At the GGA-PBE level, Ba2 La1 O6 Ru1 (R3̄) (under 5 GPa) shows a magnetic moment of 0.30 μ_B/atom.

At the GGA-PBEsol level, Na2TaNbO6 (P4/mmm) (remark: doubtful) shows a lowest zone-center optical phonon frequency (negative if imaginary) of -152.0 cm^-1.

At the DFT-LDA level, Sn3Si2C (I-4m2) shows a ρ of 5.237 g/cm^3, a mean nearest-neighbour distance of 2.407 Å, a unit-cell parameter a of 3.978 Å, a length of lattice vector c of 17.01 Å and a mean bond length between the Sn site and its 4 nearest neighbours of 2.448 Å.

According to PBE+rVV10L, rutile vanadium dioxide has an electronic density of states near the Fermi level (within about 0.2 eV) of 0.489 states/eV per atom, a DOS spin polarization near EF of 90.63 % and a highest spin magnetic moment among all atomic sites of 1.032 μB.

At the WC level, MgFe2O4 (I41/amd) (-2.4% uniaxial strain along [100]) shows a highest spin magnetic moment among all atomic sites of 3.834 μB. In experiments on MgFe2O4 (spinel, Fd-3m), the ordered moment is 3.89 μB (for Fe, Fe3+ on tetrahedral A site, 14 mol% Mg on A sites, neutron diffraction).

At the GGA-PBE level, ordered Ge₀.₅Sn₀.₅HfC (P3m1) shows a volume of 18.9 Å³/atom.

According to GGA-PBE, Cd1 Mn1 S2 (P3̄m1) (remark: not the ground state; without LO-TO splitting) has a top zone-centre optical mode of 258 cm^-1.

At the PET-MAD-S 1.6 (machine-learned potential) level, HfZr (P-6m2) (+3% biaxial strain in the (0001) plane, other dimensions held) shows an E_strain of 27.21 meV per atom and a mean in-plane stress (negative in compression) of 6.007 GPa.